- Ag2CaCl4 in C2/m, on the lattice of Ag2CaBr4: PBEsol polycrystalline shear modulus in the Voigt-Reuss-Hill approximation 5.51 GPa, VRH Young's modulus 13.79 GPa, Poisson's ratio (Hill) 0.251, longitudinal sound velocity v<sub>l</sub> (polycrystalline) 2.251 km/s, shear sound speed (polycrystalline) 1.298 km/s
- tetragonal Fe2 Mn1 Pd1 Pt2 in P4mm, tetragonal: r2SCAN (remark: not the ground state) shear sound speed (polycrystalline) 2.475 km/s, Debye temperature from elastic constants 340.5 K
- TaPt2Se4STe in Cm: PBEsol electronic density of states near the Fermi level (within about 0.2 eV) 0.407 states/eV per atom
- rhombohedral Ca1 O6 Ru1 Sb2 in R3, rhombohedral, -4.5% [0001] uniaxial strain: OFR2 net magnetization 0.2 μ_B/atom